Simulation summary

r2SCAN run on rhombohedral ordered YTe0.5Se0.5 (No. 160), Se-site P (P(Se)), 1/7 substitution finished: lattice constant a = 4.105 Å, lattice constant c = 21.79 Å, mean distance from the doped site to its 6 nearest neighbours = 2.771 Å, change in volume per atom = -0.303 %
r2SCAN run on hexagonal Mn6Sn6Y (No. 191), Mn-site Ti (Ti(Mn)), 1/18 substitution (remark: doubtful) finished: lattice constant a = 5.677 Å, lattice constant c = 9.191 Å, mean distance from the doped site to its 10 nearest neighbours = 2.858 Å, change in volume per atom = 0.158 %
r2SCAN run on orthorhombic HfPd4ScSi2 (No. 38), Si-site As (As(Si)) (next to 6 Pd and 3 Sc), 1/8 substitution finished: lattice constant a = 6.993 Å, lattice constant b = 3.754 Å, lattice constant c = 9.725 Å, mean distance from the doped site to its 9 nearest neighbours = 2.642 Å, change in volume per atom = 0.724 %
r2SCAN run on cubic AlGaPdRu (No. 216), Ga-site Si (Si(Ga)), 1/8 substitution finished: lattice constant a = 6.020 Å, mean distance from the doped site to its 8 nearest neighbours = 2.555 Å, change in volume per atom = -0.333 %